{"formula": "MoNb3Ru2", "case": "(010) slab, slab thickness ca. 13 Å, Miller indices {110} in the underlying cubic lattice, Rh substitution at the outermost Ru positions", "xc": "PBEsol", "electron work function [eV]": 4.46}
{"formula": "BPt", "sg": "#139", "xc": "TM", "calculated energy gap [eV]": 0.00}
{"formula": "O6Ta2Ti", "sg": "#136", "case": "v_Ti^0 defect, 36 atoms per supercell, pure elements as reference", "xc": "r2SCAN", "formation energy [eV]": 1.74}
{"formula": "AgCr3O8", "sg": "#2", "case": "Mo_Cr defect (6-fold site), 1-in-9 replacement", "xc": "mBEEF", "total spin moment per cell [Bohr magnetons]": 9, "highest spin magnetic moment among all atomic sites [Bohr magnetons]": 2.829}
{"formula": "Fe4Hf5Nb(1 1 0) surface", "sg": "#123", "case": "6.6 Å slab", "xc": "PBEsol", "net magnetization [μB/atom]": 0.13}
{"formula": "KTaO3", "sg": "Pm-3m", "case": "Ra substituting for K, 1 in 8", "xc": "PET-MAD-S 1.6 (machine-learned potential)", "substitution energy [eV]": -1.28}
{"formula": "Al3Au4GeSr2", "sg": "#115", "case": "As_Ge defect, 1-in-4 replacement", "xc": "PBEsol", "substitution energy [eV]": 0.05}
{"formula": "As2La2Rh(11-20) surface", "sg": "#194", "case": "4.2 Å slab", "xc": "EV93", "D(E) averaged from about 0.2 eV below to about 0.2 eV above E_F [states/eV per atom]": 0.765}
{"formula": "Mg2CuInS4", "sg": "I-42m", "xc": "r2SCAN", "calculated energy gap [eV]": 1.53}
{"formula": "chalcopyrite CuGaTe2", "sg": "I-42d", "case": "Fe substituting for Cu, 1 in 8", "xc": "r2SCAN", "substitution energy [eV]": 0.82}
{"formula": "GeTaTi", "sg": "#139", "xc": "r²SCAN+SOC", "D(E) averaged from about 0.4 eV below to about 0.4 eV above E_F [states/eV per atom]": 0.578}
{"formula": "Hf2IrTa", "sg": "#123", "xc": "SevenNet-l3i5 (machine-learned potential)", "remark": "doubtful: it relaxed to a cell whose proportions differ from the given one's by over 8%", "bulk modulus B_0 [GPa]": 174}
{"formula": "Nb5IrRh4", "sg": "P4/mmm", "xc": "SevenNet-0 (machine-learned potential)", "bulk modulus B_0 [GPa]": 228}
{"formula": "PdGeBi", "sg": "C2/m", "case": "(100) surface, 17.5 Å film", "xc": "HSE06", "electron work function [eV]": 4.21}
{"formula": "Br4Cs2Pb", "sg": "#12", "xc": "r2SCAN", "remark": "doubtful", "reciprocal of the direction-averaged inverse hole effective mass [mₑ]": 1.927}
{"formula": "Cd2MgS2Te", "sg": "#156", "case": "O_i^0 defect, 24 atoms per supercell, pure elements as reference", "xc": "LDA", "remark": "doubtful: it includes the strain energy of another functional's geometry", "formation energy [eV]": -1.34}